crystal & symmetry & functional & remark & LiLa₂C₃O₉F–LiY₂C₃O₉F mixing energy (P6̄m2 endmembers as reference) [meV per atom] \\
\hline
YLaLiC₃O₉F & P3m1 & DFT-PBEsol & doubtful: the cell and its end members may not have kept one structure & 3.355 \\